Relaxed structures from a DFT study of these cases:
- Fe on Ga's site with added H near the interface of amorphous SiO2 on amorphous InGaZnO4
- Fe on Ga's site near the interface of amorphous SiO2 on amorphous InGaZnO4

They can include metastable forms and reference structures, such as a clean host or a free molecule. Learned potentials proposed many of the starting structures, and made any amorphous part.

A periodic cell (FeGa19HIn20O150Si35Zn20, charge +2, net moment 4 μB), relaxed in HSE06:
246
Lattice="11 0 0 0 11 0 0 0 26.3236" pbc="T T T"
O 4.785 10.307 0.021
Si 9.325 10.073 0.105
O 7.637 9.969 0.23
O 9.8 0.54 0.391
O 6.761 1.907 0.367
Zn 8.9 2.146 0.493
O 1.599 7.503 0.504
O 4.702 3.743 0.561
Zn 0.468 5.833 0.582
Ga 6.29 0.178 0.697
O 2.219 2.494 0.75
O 2.159 10.43 0.813
In 5.425 5.79 0.874
O 9.553 6.055 0.982
O 6.651 7.46 1.105
O 10.031 9.054 1.179
In 8.617 7.612 1.823
Ga 0.976 8.747 1.874
Zn 3.055 3.878 1.975
O 9.151 3.232 2.088
In 1.932 0.997 2.194
O 1.12 4.748 2.179
O 6.045 10.849 2.473
O 4.368 5.42 2.668
Zn 4.63 9.426 2.692
Ga 10.768 3.612 2.818
O 2.777 8.484 2.829
O 0.07 7.493 3.066
O 0.784 10.269 3.124
O 6.08 2.868 3.24
O 0.514 2.027 3.339
Zn 7.921 2.453 3.273
O 3.519 10.974 3.37
O 3.205 2.578 3.49
O 8.205 8.579 3.611
Zn 3.733 7.018 3.731
Ga 5.595 4.541 3.798
Zn 7.445 10.324 3.77
O 7.056 5.646 3.881
Zn 0.886 5.918 3.871
In 5.044 1.255 4.004
Ga 2.269 9.841 4.144
O 8.589 0.873 4.165
O 5.192 8.273 4.251
O 10.428 4.511 4.466
In 10.663 0.647 4.651
In 10.013 8.176 4.707
Zn 6.905 7.449 4.805
O 2.487 6.157 4.954
Ga 2.594 2.214 5.197
In 8.488 4.954 5.248
O 6.236 10.966 5.244
O 1.734 0.607 5.461
O 4.842 4.62 5.487
O 7.349 3.241 5.728
O 2.692 9.054 5.705
O 10.53 9.862 5.667
O 8.663 6.956 5.764
Zn 5.1 9.392 5.941
O 4.294 1.898 5.953
O 0.27 7.04 6.063
In 7.844 1.208 6.244
O 10.018 1.884 6.322
O 1.895 3.585 6.294
Zn 10.887 3.648 6.294
Ga 3.21 4.99 6.284
Ga 1.982 7.542 6.489
Ga 5.723 3.576 6.783
O 6.285 8.035 6.903
O 9.474 4.828 7.215
In 2.066 10.503 7.282
O 3.264 6.478 7.407
Ga 10.076 6.663 7.442
Zn 10.043 9.848 7.524
O 8.193 10.574 7.478
O 4.295 10.207 7.555
Ga 4.556 1.029 7.686
O 6.208 1.917 7.681
O 3.982 3.934 7.913
O 6.523 4.944 7.863
Ga 7.564 8.877 7.924
Zn 5.349 6.689 7.995
O 1.631 8.602 8.124
O 9.264 8.138 8.215
O 2.765 1.305 8.263
Zn 10.336 1.65 8.273
Ga 2.363 3.088 8.424
O 0.316 10.98 8.418
Ga 8.111 4.195 8.497
O 0.529 3.261 8.737
O 0.518 6.158 8.681
O 8.555 2.401 8.829
In 2.363 7.052 9.411
Ga 6.765 1.693 9.522
O 4.468 7.657 9.501
Ga 10.895 4.762 9.648
O 6.893 9.22 9.619
O 5.03 0.774 9.653
In 4.79 9.671 9.741
Zn 4.757 4.192 9.827
O 9.058 5.064 9.821
Zn 0.802 9.62 9.915
O 3.018 3.11 10.275
O 6.446 3.376 10.271
H 9.362 2.4 10.466
O 2.724 10.109 10.461
O 3.527 5.642 10.613
In 3.023 1.12 10.697
O 6.439 6.188 10.799
O 10.217 10.415 10.842
In 8.218 9.965 10.97
O 7.454 0.905 11.064
O 1.369 8.042 11.084
Fe 8.071 5.838 11.282
Ga 4.819 6.875 11.347
O 9.681 2.406 11.396
O 0.567 4.952 11.366
Zn 2.431 4.356 11.65
O 9.126 7.096 11.846
Ga 10.606 0.853 11.936
O 4.773 8.738 11.931
O 1.326 1.464 12.058
In 7.41 2.751 12.141
O 3.791 0.404 12.511
O 8.333 4.605 12.463
In 0.261 6.938 12.456
Zn 10.377 3.958 12.606
In 2.741 9.239 12.598
O 7.581 9.477 12.871
O 5.505 2.558 12.971
O 4.574 6.308 13.123
O 9.886 0.032 13.474
Si 4.808 1.154 13.496
O 2.128 7.203 13.516
Ga 5.719 9.151 13.533
O 2.857 4.484 13.556
Zn 8.507 7.898 13.614
O 10.413 8.418 13.739
O 10.554 5.509 13.807
O 5.931 0.072 13.891
Si 3.202 6.083 13.919
O 1.328 10.284 13.87
Zn 7.882 0.161 13.953
O 8.189 2.083 14.05
O 10.798 2.589 13.97
In 1.73 1.5 14.146
Si 10.79 9.886 14.238
O 6.576 7.714 14.37
In 4.737 3.83 14.533
O 4.032 9.245 14.511
O 3.855 1.854 14.631
Si 9.491 2.521 14.947
O 6.3 5.001 14.989
Si 9.783 5.454 15.21
O 8.502 6.472 15.193
Si 6.837 6.448 15.366
O 9.216 3.99 15.542
O 3.507 5.894 15.538
O 10.304 10.002 15.783
O 1.57 1.749 16.124
Si 4.016 9.61 16.105
O 9.717 1.53 16.191
O 10.841 5.908 16.307
O 5.34 10.476 16.396
O 7.843 10.845 16.437
O 2.726 10.435 16.589
Si 9.457 0.028 16.703
O 4.304 3.8 16.793
O 6.493 6.918 16.875
Si 3.484 5.238 17.032
O 4.203 8.299 17.009
Si 6.454 0.222 17.24
Si 2.288 0.872 17.241
O 6.121 1.822 17.202
O 1.99 4.967 17.536
Si 0.483 5.572 17.72
Si 4.819 2.582 17.825
Si 5.262 7.385 17.811
O 3.607 1.551 17.927
O 4.354 6.06 18.104
O 9.82 10.767 18.235
O 0.558 7.015 18.423
O 1.279 0.649 18.475
O 10.565 4.536 18.537
O 6.506 10.697 18.762
O 5.889 8.137 19.106
Si 10.838 0.626 19.174
O 5.254 3.246 19.22
O 10.088 2.049 19.294
O 2.617 8.095 19.654
Si 10.34 3.55 19.793
Si 1.19 7.363 19.846
Si 5.931 9.614 19.826
O 4.394 9.931 20.228
O 3.121 3.937 20.483
Si 4.715 3.879 20.608
O 1.411 5.988 20.638
O 0.053 10.971 20.62
O 0.662 3.483 20.697
O 9.114 4.089 20.716
O 0.222 8.354 20.658
O 5.221 5.403 20.814
Si 3.368 8.867 20.863
Si 1.784 4.516 21.146
O 6.758 9.717 21.198
Si 0.631 9.715 21.442
O 2.239 9.696 21.674
O 4.107 7.72 21.755
O 5.125 2.985 21.878
Si 5.019 6.418 22.058
Si 8.872 3.951 22.308
O 6.502 6.91 22.411
O 7.635 2.976 22.592
O 1.92 4.636 22.74
Si 6.827 10.333 22.717
O 6.137 0.795 22.805
O 8.932 8.005 22.819
Si 6.175 2.391 22.949
O 10.941 9.729 22.882
O 10.241 3.453 22.997
O 8.561 5.388 23.041
O 8.415 10.569 23.003
Si 7.876 6.864 23.211
O 4.364 5.55 23.286
Si 9.468 9.425 23.419
O 6.185 9.356 23.808
Si 2.936 5.053 23.904
O 5.768 2.84 24.463
Si 10.629 3.479 24.569
O 2.386 6.359 24.7
O 3.012 3.716 24.833
O 7.604 6.927 24.817
O 0.777 2.384 24.857
O 9.613 9.358 25.013
O 3.011 0.931 25.126
O 2.862 9.095 25.056
O 10.938 4.962 25.179
O 9.178 3.21 25.28
Si 2.287 2.379 25.449
In 8.737 5.284 25.613
In 6.218 8.456 25.605
Si 2.785 7.584 25.681
Si 3.183 10.48 25.877
Si 5.975 3.209 26.027
O 4.338 7.277 26.148
O 6.89 4.558 26.224

A periodic cell (FeGa19HIn20O150Si35Zn20, charge +2, net moment 4 μB), relaxed in HSE06:
246
Lattice="11 0 0 0 11 0 0 0 26.3236" pbc="T T T"
Si 9.327 10.073 0.122
O 4.771 10.295 0.056
O 7.639 9.957 0.249
O 9.789 0.539 0.438
O 6.742 1.891 0.373
Zn 8.879 2.146 0.528
O 4.682 3.739 0.547
O 1.594 7.482 0.528
Zn 0.46 5.811 0.597
Ga 6.285 0.163 0.723
O 2.187 2.497 0.745
O 2.141 10.427 0.83
In 5.417 5.778 0.884
O 9.552 6.042 1.007
O 6.657 7.441 1.117
O 10.036 9.039 1.181
In 8.622 7.607 1.843
Ga 0.956 8.737 1.895
Zn 3.036 3.869 1.973
O 9.129 3.209 2.138
In 1.903 1 2.199
O 1.087 4.735 2.213
O 6.039 10.835 2.5
O 4.348 5.415 2.675
Zn 4.605 9.426 2.701
O 2.746 8.48 2.85
Ga 10.736 3.605 2.873
O 0.041 7.49 3.106
O 0.755 10.268 3.139
O 6.047 2.858 3.241
O 0.513 2.032 3.4
Zn 7.897 2.474 3.36
O 3.499 10.966 3.38
O 3.171 2.566 3.473
O 8.193 8.586 3.622
Zn 3.7 7.01 3.739
Ga 5.583 4.535 3.798
Zn 7.438 10.337 3.817
O 7.046 5.632 3.902
Zn 0.851 5.904 3.89
In 5.026 1.244 4.023
O 8.568 0.883 4.236
Ga 2.243 9.848 4.164
O 5.161 8.265 4.264
O 10.389 4.511 4.526
In 10.635 0.627 4.676
Zn 6.88 7.445 4.768
In 9.98 8.151 4.755
O 2.454 6.149 4.974
Ga 2.52 2.192 5.163
In 8.456 4.976 5.338
O 6.226 10.971 5.285
O 1.703 0.563 5.463
O 4.816 4.616 5.485
O 7.328 3.249 5.707
O 2.641 9.033 5.72
O 10.466 9.846 5.709
O 8.599 6.977 5.8
O 4.207 1.86 5.924
Zn 5.106 9.405 5.943
O 0.231 7.004 6.129
In 7.874 1.247 6.346
O 1.851 3.558 6.305
Ga 3.174 4.956 6.277
O 10.043 1.851 6.366
Zn 10.824 3.637 6.359
Ga 1.951 7.521 6.503
Ga 5.723 3.599 6.774
O 6.246 8.042 6.931
O 9.413 4.835 7.347
In 2.03 10.478 7.293
O 3.23 6.445 7.424
Ga 10.083 6.628 7.542
Ga 4.515 1.016 7.642
O 6.125 1.93 7.638
Zn 10.004 9.848 7.568
O 4.269 10.187 7.561
O 8.13 10.558 7.587
O 3.952 3.909 7.878
O 6.475 4.98 7.885
Zn 5.258 6.691 7.936
Ga 7.552 8.829 7.939
O 1.616 8.572 8.156
O 2.748 1.272 8.284
O 9.253 8.115 8.265
Zn 10.3 1.636 8.374
Ga 2.347 3.053 8.398
O 0.299 10.961 8.441
O 8.457 2.32 8.588
Ga 7.985 4.135 8.675
O 0.528 3.22 8.778
O 0.497 6.115 8.788
In 2.364 7.027 9.431
Ga 6.801 1.631 9.456
O 4.453 7.674 9.509
O 5.062 0.755 9.638
Zn 4.802 4.119 9.733
Ga 10.917 4.676 9.739
O 6.924 9.043 9.709
In 4.779 9.684 9.733
O 9.068 4.965 10.002
Zn 0.828 9.628 9.952
O 6.578 3.407 10.108
O 3.07 3.096 10.246
H 6.805 7.608 10.363
O 2.735 10.121 10.486
O 3.682 5.603 10.591
In 3.023 1.125 10.723
O 6.631 6.725 10.823
O 10.285 10.463 10.88
O 7.506 0.845 10.981
In 8.316 9.924 10.978
O 1.443 8.03 11.118
Fe 8.238 5.911 11.344
O 0.711 4.948 11.398
Ga 4.823 6.901 11.373
O 9.728 2.531 11.575
Zn 2.581 4.345 11.645
O 9.233 7.31 11.698
Ga 10.592 0.951 11.951
O 4.79 8.748 11.953
O 1.36 1.52 12.115
In 7.656 2.67 12.067
O 7.671 4.749 12.396
O 3.86 0.411 12.503
In 0.311 6.922 12.466
In 2.782 9.236 12.624
Zn 10.748 3.772 12.671
O 5.671 2.521 12.898
O 7.636 9.483 12.879
O 4.643 6.291 13.125
O 9.954 0.022 13.496
Si 4.917 1.162 13.45
O 2.171 7.135 13.533
Ga 5.772 9.152 13.547
O 2.961 4.446 13.551
Zn 8.579 7.933 13.619
O 10.357 5.445 13.653
O 10.489 8.394 13.783
O 5.996 0.055 13.895
Si 3.273 6.043 13.936
O 1.401 10.269 13.899
Zn 7.95 0.149 14.005
O 8.292 2.058 14.094
In 1.84 1.469 14.197
O 10.957 2.593 14.193
Si 10.855 9.883 14.257
O 6.649 7.714 14.372
In 4.904 3.815 14.472
O 4.084 9.219 14.529
O 3.981 1.883 14.588
Si 9.561 2.502 15.03
O 6.375 5.02 15.06
Si 9.798 5.414 15.172
O 8.579 6.5 15.238
Si 6.913 6.473 15.399
O 3.589 5.864 15.543
O 9.207 3.981 15.57
O 10.376 10.004 15.805
Si 4.078 9.578 16.126
O 1.701 1.726 16.172
O 10.992 5.793 16.164
O 9.757 1.523 16.289
O 5.403 10.448 16.4
O 7.905 10.801 16.461
O 2.792 10.396 16.631
Si 9.516 0.001 16.744
O 4.379 3.75 16.792
O 6.579 6.958 16.902
Si 3.572 5.188 17.029
O 4.263 8.267 17.028
O 6.196 1.788 17.231
Si 6.512 0.186 17.261
Si 2.373 0.833 17.296
O 2.071 4.939 17.532
Si 0.553 5.527 17.642
Si 4.889 2.552 17.842
Si 5.324 7.36 17.836
O 3.697 1.499 17.98
O 4.445 6.013 18.098
O 0.58 6.985 18.326
O 9.881 10.725 18.272
O 1.341 0.618 18.513
O 10.614 4.515 18.475
O 6.548 10.652 18.779
O 5.924 8.1 19.149
Si 10.889 0.615 19.195
O 5.301 3.232 19.238
O 10.137 2.04 19.273
O 2.624 8.072 19.599
Si 10.381 3.55 19.755
Si 1.181 7.359 19.763
Si 5.951 9.586 19.848
O 4.404 9.896 20.213
O 3.153 3.994 20.467
Si 4.743 3.872 20.614
O 1.378 5.998 20.588
O 0.214 8.373 20.554
O 0.698 3.487 20.669
O 9.155 4.086 20.682
O 0.08 10.99 20.657
O 5.295 5.376 20.841
Si 3.369 8.825 20.826
Si 1.798 4.546 21.119
O 6.756 9.707 21.229
Si 0.635 9.685 21.417
O 2.241 9.639 21.648
O 4.098 7.674 21.718
O 5.101 2.958 21.889
Si 5.032 6.4 22.065
Si 8.879 3.95 22.271
O 7.629 2.984 22.54
O 6.489 6.936 22.451
O 1.918 4.678 22.713
Si 6.843 10.333 22.741
O 6.158 0.796 22.827
O 8.93 7.997 22.84
Si 6.183 2.393 22.946
O 10.954 9.661 22.861
O 10.229 3.445 22.994
O 8.557 5.385 22.999
O 8.437 10.564 23.001
Si 7.879 6.851 23.221
O 4.364 5.539 23.291
Si 9.481 9.415 23.424
O 6.205 9.369 23.846
Si 2.93 5.048 23.899
O 5.793 2.859 24.46
Si 10.608 3.458 24.569
O 2.387 6.342 24.72
O 0.758 2.362 24.848
O 2.99 3.695 24.806
O 7.616 6.897 24.83
O 9.632 9.384 25.02
O 3.002 0.918 25.141
O 2.852 9.083 25.081
O 10.922 4.939 25.191
O 9.161 3.187 25.291
Si 2.268 2.366 25.444
In 8.734 5.264 25.643
In 6.228 8.438 25.622
Si 2.779 7.57 25.702
Si 3.172 10.469 25.899
Si 5.969 3.2 26.034
O 4.336 7.27 26.166
O 6.891 4.539 26.265

A periodic cell (FeGa19HIn20O150Si35Zn20, charge +1, net moment 5 μB), relaxed in HSE06:
246
Lattice="11 0 0 0 11 0 0 0 26.3236" pbc="T T T"
O 4.749 10.314 0.024
Si 9.316 10.09 0.092
O 7.625 9.974 0.183
O 9.764 0.554 0.437
O 6.715 1.906 0.412
O 1.55 7.492 0.513
Zn 8.846 2.158 0.556
O 4.646 3.765 0.561
Zn 0.429 5.807 0.575
Ga 6.27 0.164 0.701
O 2.152 2.503 0.709
O 2.123 10.444 0.804
In 5.387 5.809 0.898
O 9.522 6.05 0.982
O 6.63 7.472 1.113
O 9.999 9.045 1.158
In 8.604 7.61 1.84
Zn 2.997 3.873 1.947
Ga 0.916 8.725 1.891
In 1.881 1.006 2.172
O 9.072 3.219 2.159
O 1.051 4.736 2.19
O 6.027 10.803 2.469
O 4.308 5.422 2.666
Zn 4.586 9.401 2.677
O 2.706 8.469 2.831
Ga 10.698 3.606 2.857
O 10.983 7.485 3.085
O 0.724 10.255 3.114
O 6.003 2.85 3.199
O 0.464 2.018 3.345
O 3.487 10.946 3.337
O 3.131 2.539 3.418
Zn 7.857 2.481 3.41
O 8.165 8.569 3.624
Zn 3.656 7.005 3.737
Ga 5.537 4.52 3.777
Zn 7.406 10.318 3.81
O 6.999 5.621 3.902
Zn 0.804 5.904 3.884
In 5.01 1.22 3.984
Ga 2.222 9.851 4.14
O 8.541 0.856 4.225
O 5.13 8.246 4.237
O 10.352 4.515 4.498
In 10.612 0.612 4.641
Zn 6.845 7.427 4.782
In 9.956 8.165 4.753
O 2.41 6.145 4.958
Ga 2.507 2.184 5.125
In 8.41 4.955 5.325
O 6.185 10.942 5.256
O 1.697 0.544 5.391
O 4.748 4.579 5.446
O 7.285 3.196 5.638
O 2.61 9.023 5.698
O 10.474 9.847 5.724
O 8.588 6.963 5.793
O 4.201 1.857 5.875
Zn 5.073 9.379 5.919
O 0.208 7.026 6.109
O 1.814 3.543 6.221
In 7.876 1.228 6.346
O 10.053 1.826 6.322
Zn 10.812 3.62 6.329
Ga 3.117 4.929 6.258
Ga 1.929 7.515 6.502
Ga 5.651 3.538 6.72
O 6.2 7.989 6.894
In 1.954 10.466 7.238
O 9.394 4.805 7.279
O 3.184 6.411 7.405
Ga 10.027 6.615 7.488
O 4.253 10.142 7.547
O 8.082 10.502 7.542
Ga 4.463 0.969 7.601
O 6.069 1.867 7.603
Zn 9.965 9.826 7.591
O 6.447 4.951 7.751
O 3.901 3.867 7.858
Zn 5.212 6.642 7.931
Ga 7.498 8.781 7.917
O 2.71 1.22 8.171
O 1.631 8.581 8.173
Zn 10.29 1.622 8.349
O 9.206 8.09 8.252
O 8.424 2.269 8.446
Ga 2.329 2.973 8.427
O 0.272 10.939 8.448
Ga 7.925 4.091 8.593
O 0.508 3.212 8.716
O 0.442 6.101 8.722
Ga 6.772 1.546 9.383
In 2.304 6.971 9.419
O 4.378 7.618 9.505
Ga 10.809 4.661 9.648
O 5.018 0.704 9.673
Zn 4.769 4.03 9.732
O 6.857 8.964 9.68
In 4.721 9.62 9.681
O 8.982 4.886 9.92
O 6.586 3.371 9.953
Zn 0.911 9.646 10.002
O 3.077 2.999 10.218
H 6.646 7.455 10.322
O 3.582 5.526 10.564
O 2.842 10.122 10.729
O 7.627 0.745 10.794
O 6.485 6.566 10.753
In 8.339 9.779 10.919
O 10.308 10.37 10.88
In 3.158 1.114 10.997
O 1.421 7.988 11.104
O 0.577 4.955 11.307
Fe 8.128 5.795 11.367
Ga 4.737 6.727 11.427
O 9.768 2.486 11.477
Zn 2.406 4.259 11.529
O 9.147 7.26 11.749
Ga 10.606 0.891 11.913
In 7.745 2.605 11.858
O 1.3 1.595 12.01
O 4.72 8.498 12.087
O 5.734 2.468 12.381
In 0.217 6.892 12.414
Zn 10.652 3.799 12.624
O 7.579 4.583 12.626
In 2.71 8.955 12.763
O 7.602 9.47 12.824
O 3.63 1.077 13.06
O 4.59 5.681 13.1
O 2.239 6.848 13.391
O 9.938 0.009 13.459
O 2.477 4.151 13.461
Ga 5.769 9.172 13.55
Si 5.13 1.492 13.553
Zn 8.58 7.929 13.574
O 5.957 0.098 13.683
O 10.288 5.454 13.656
O 10.486 8.368 13.781
O 1.395 10.176 13.784
Zn 7.928 0.151 13.9
Si 3.137 5.595 13.922
In 1.941 2.007 14.025
O 8.246 2.065 14.04
In 5.965 4.166 13.962
O 10.886 2.643 14.158
Si 10.874 9.874 14.206
O 6.695 7.764 14.414
O 4.098 9.204 14.539
O 5.1 2.487 14.798
Si 9.496 2.529 14.994
Si 9.796 5.431 15.197
O 8.687 6.623 15.39
O 9.119 4.01 15.538
O 6.38 5.303 15.536
O 3.442 5.614 15.5
Si 7.042 6.723 15.627
O 10.405 10.03 15.761
O 2.129 1.974 15.989
O 0.066 5.679 16.14
Si 4.083 9.672 16.108
O 9.75 1.546 16.243
O 5.403 10.584 16.29
O 7.915 10.785 16.442
O 2.769 10.486 16.538
Si 9.523 0.012 16.689
Si 3.614 5.106 17.038
O 4.4 3.719 17.081
O 6.702 7.386 17.053
O 4.271 8.434 17.107
Si 2.482 0.97 17.168
Si 6.529 0.18 17.255
O 6.316 1.773 17.418
O 2.114 4.968 17.647
Si 0.596 5.52 17.646
Si 5.311 7.479 17.885
O 3.792 1.399 18.034
Si 4.964 2.51 17.964
O 4.501 6.094 17.968
O 1.266 0.892 18.225
O 9.904 10.767 18.223
O 0.566 7.007 18.285
O 10.606 4.551 18.487
O 6.509 10.509 18.722
Si 10.924 0.709 19.072
O 10.096 2.079 19.285
O 5.782 8.061 19.328
O 5.353 3.081 19.432
O 2.605 8.111 19.596
Si 1.159 7.393 19.723
Si 10.35 3.588 19.758
Si 5.896 9.589 19.896
O 4.367 9.947 20.304
O 3.125 4.014 20.446
O 0.278 0.046 20.489
O 0.179 8.413 20.5
O 1.35 6.039 20.569
O 0.657 3.532 20.69
Si 4.704 3.845 20.68
O 9.112 4.12 20.679
O 5.272 5.351 20.875
Si 3.345 8.828 20.851
Si 1.778 4.587 21.095
O 6.742 9.775 21.247
Si 0.628 9.731 21.34
O 4.056 7.659 21.733
O 2.203 9.596 21.697
O 4.958 3.002 22.032
Si 5.016 6.406 22.07
Si 8.819 3.976 22.261
O 6.476 6.964 22.43
O 7.537 3.046 22.524
O 1.92 4.729 22.69
O 10.856 9.802 22.735
O 8.904 8.044 22.84
Si 6.777 10.372 22.767
O 6.096 0.834 22.866
Si 6.115 2.43 22.991
O 10.153 3.434 22.991
O 8.541 5.418 23.002
O 8.358 10.612 23.073
Si 7.859 6.886 23.211
O 4.368 5.574 23.33
Si 9.447 9.476 23.401
O 6.119 9.38 23.836
Si 2.921 5.065 23.891
O 5.785 2.88 24.517
Si 10.561 3.457 24.558
O 2.361 6.344 24.73
O 0.725 2.37 24.814
O 2.964 3.701 24.783
O 7.587 6.923 24.82
O 9.687 9.43 24.988
O 2.97 0.926 25.105
O 2.823 9.09 25.067
O 10.882 4.942 25.165
O 9.126 3.189 25.305
Si 2.235 2.373 25.411
In 8.696 5.274 25.623
In 6.188 8.453 25.611
Si 2.746 7.582 25.699
Si 3.149 10.483 25.873
Si 5.949 3.221 26.084
O 4.3 7.293 26.178
O 6.87 4.561 26.311

A periodic cell (FeGa19HIn20O150Si35Zn20, net moment 4 μB), relaxed in HSE06:
246
Lattice="11 0 0 0 11 0 0 0 26.3236" pbc="T T T"
O 4.791 10.31 -0.001
Si 9.327 10.069 0.106
O 7.64 9.958 0.222
O 9.781 0.544 0.381
O 6.741 1.89 0.37
O 4.678 3.751 0.528
O 1.577 7.495 0.518
Zn 8.868 2.146 0.561
Zn 0.462 5.805 0.591
Ga 6.288 0.162 0.714
O 2.197 2.508 0.716
O 2.175 10.464 0.805
In 5.414 5.779 0.901
O 9.554 6.046 0.977
O 6.667 7.432 1.109
O 10.028 9.046 1.177
In 8.636 7.597 1.849
Ga 0.94 8.71 1.923
Zn 2.998 3.88 1.982
In 1.911 1.006 2.187
O 9.075 3.216 2.153
O 1.065 4.731 2.194
O 6.033 10.802 2.474
O 4.319 5.402 2.662
Zn 4.6 9.402 2.718
O 2.725 8.468 2.842
Ga 10.704 3.601 2.854
O 10.994 7.468 3.09
O 0.752 10.255 3.109
O 6.001 2.838 3.183
O 0.455 2 3.316
O 3.123 2.539 3.444
Zn 7.867 2.516 3.446
O 3.503 10.947 3.359
O 8.181 8.592 3.593
Zn 3.665 6.995 3.745
Ga 5.561 4.509 3.782
Zn 7.433 10.336 3.814
O 7.026 5.604 3.864
Zn 0.801 5.889 3.926
In 5.027 1.218 4.012
O 8.558 0.875 4.23
O 5.146 8.228 4.248
Ga 2.229 9.863 4.165
O 10.371 4.502 4.491
In 10.628 0.631 4.66
Zn 6.861 7.424 4.744
In 9.954 8.158 4.755
O 2.433 6.122 4.958
Ga 2.529 2.181 5.165
In 8.44 4.975 5.338
O 6.205 10.931 5.255
O 1.709 0.542 5.416
O 4.788 4.58 5.458
O 7.318 3.212 5.597
O 8.549 6.987 5.739
O 2.634 9.01 5.695
O 10.485 9.847 5.688
O 4.219 1.852 5.891
Zn 5.105 9.37 5.947
O 0.213 6.998 6.087
O 10.064 1.838 6.346
O 1.837 3.55 6.251
Ga 3.159 4.936 6.282
In 7.904 1.249 6.359
Zn 10.825 3.636 6.377
Ga 1.936 7.507 6.497
Ga 5.708 3.558 6.736
O 6.227 8.011 6.939
O 9.438 4.833 7.25
In 2.025 10.457 7.284
O 3.222 6.431 7.401
Ga 10.098 6.599 7.538
O 4.258 10.157 7.537
O 8.127 10.519 7.53
Ga 4.516 0.981 7.632
O 6.13 1.896 7.575
Zn 10.006 9.827 7.556
O 6.472 4.94 7.806
O 3.928 3.883 7.866
Zn 5.247 6.671 7.976
Ga 7.536 8.806 7.95
O 1.59 8.555 8.119
O 2.744 1.251 8.199
O 9.253 8.096 8.214
Zn 10.302 1.626 8.395
Ga 2.343 3.006 8.424
O 0.29 10.946 8.427
O 8.444 2.294 8.51
O 0.527 3.211 8.748
Ga 7.912 4.115 8.735
O 0.509 6.072 8.725
Ga 6.826 1.535 9.409
In 2.318 7.02 9.427
O 4.383 7.667 9.507
O 5.082 0.725 9.577
Zn 4.779 4.081 9.733
Ga 10.827 4.665 9.692
O 6.922 9.03 9.704
In 4.801 9.655 9.745
O 9.037 4.915 9.924
O 6.551 3.324 10.041
Zn 0.875 9.674 9.992
O 3.07 3.037 10.238
H 6.679 7.375 10.292
O 2.785 10.129 10.49
O 3.586 5.556 10.564
O 6.477 6.498 10.691
O 7.62 0.737 10.876
In 3.103 1.106 10.873
O 10.385 10.49 10.945
In 8.454 9.719 11.006
O 1.44 8.047 11.091
O 0.584 5.016 11.351
Ga 4.776 6.784 11.368
Fe 8.274 5.935 11.521
O 9.856 2.48 11.556
Zn 2.403 4.303 11.559
O 9.219 7.61 11.675
In 7.791 2.562 11.928
Ga 10.744 0.939 12.062
O 4.776 8.548 12.065
O 1.486 1.583 12.237
O 4.161 0.305 12.427
In 0.237 7.022 12.435
O 7.644 4.51 12.607
Zn 10.599 3.898 12.659
In 2.814 9.158 12.682
O 5.771 2.466 12.85
O 7.596 9.573 12.897
O 4.584 5.753 13.08
O 2.259 6.975 13.39
Si 4.965 1.18 13.527
O 2.456 4.279 13.503
O 10.005 0.03 13.559
Zn 8.595 8.008 13.571
Ga 5.799 9.214 13.588
O 10.216 5.571 13.653
In 5.993 4.302 13.788
O 1.439 10.14 13.833
Si 3.132 5.722 13.916
O 10.482 8.38 13.921
Zn 7.985 0.188 14.005
O 6.037 0.096 14.089
O 8.304 2.09 14.101
O 10.911 2.747 14.21
In 1.985 2.204 14.276
O 6.708 7.687 14.326
Si 10.931 9.883 14.3
O 3.981 1.854 14.576
O 4.131 9.209 14.571
Si 9.531 2.577 15.054
Si 9.787 5.487 15.217
O 6.365 5.244 15.487
O 3.467 5.716 15.497
O 8.659 6.634 15.491
O 9.141 4.059 15.588
Si 7.011 6.691 15.586
O 10.481 10.081 15.861
O 0.091 5.719 16.127
Si 4.041 9.628 16.146
O 9.741 1.588 16.31
O 1.723 1.945 16.263
O 5.416 10.377 16.521
O 7.944 10.785 16.5
O 2.771 10.517 16.552
Si 9.55 0.049 16.751
O 4.394 3.695 16.91
Si 3.632 5.111 16.993
O 6.587 7.39 16.968
O 4.085 8.317 17.086
Si 6.55 0.157 17.301
Si 2.395 0.935 17.278
O 6.247 1.752 17.295
O 2.138 4.95 17.611
Si 0.628 5.529 17.626
Si 5.23 7.474 17.848
Si 4.929 2.522 17.88
O 3.745 1.451 18.04
O 4.527 6.027 17.991
O 0.624 7.01 18.285
O 9.889 10.781 18.293
O 1.357 0.66 18.495
O 10.639 4.569 18.482
O 6.596 10.635 18.835
Si 10.919 0.66 19.189
O 5.76 8.133 19.241
O 10.165 2.085 19.293
O 5.359 3.16 19.312
O 2.651 8.143 19.597
Si 10.395 3.599 19.749
Si 1.218 7.402 19.719
Si 5.927 9.623 19.897
O 4.403 9.992 20.324
O 3.161 3.981 20.465
O 0.228 8.4 20.511
Si 4.751 3.854 20.624
O 1.44 6.049 20.558
O 0.113 0.026 20.654
O 0.695 3.554 20.688
O 9.156 4.121 20.677
O 5.279 5.373 20.843
Si 3.378 8.867 20.853
Si 1.825 4.591 21.098
O 6.766 9.703 21.264
Si 0.633 9.702 21.398
O 4.09 7.689 21.73
O 2.228 9.639 21.685
O 5.076 2.979 21.94
Si 5.029 6.413 22.053
Si 8.875 3.955 22.26
O 6.495 6.942 22.421
O 7.623 2.986 22.516
O 1.936 4.739 22.694
O 6.157 0.803 22.849
O 8.925 7.994 22.832
O 10.932 9.664 22.834
Si 6.836 10.336 22.766
Si 6.182 2.402 22.956
O 10.214 3.438 22.993
O 8.549 5.383 23.005
O 8.427 10.568 23.042
Si 7.869 6.852 23.213
O 4.381 5.569 23.304
Si 9.475 9.409 23.424
Si 2.941 5.072 23.892
O 6.19 9.361 23.854
O 5.818 2.876 24.469
Si 10.605 3.454 24.566
O 2.393 6.354 24.729
O 0.768 2.366 24.823
O 2.994 3.706 24.775
O 7.599 6.895 24.818
O 9.648 9.355 25.016
O 3.016 0.935 25.099
O 2.854 9.092 25.071
O 10.923 4.939 25.171
O 9.169 3.18 25.305
Si 2.278 2.377 25.421
In 8.729 5.261 25.628
In 6.218 8.44 25.634
Si 2.776 7.587 25.71
Si 3.189 10.49 25.872
Si 5.976 3.208 26.045
O 4.327 7.284 26.187
O 6.9 4.543 26.281
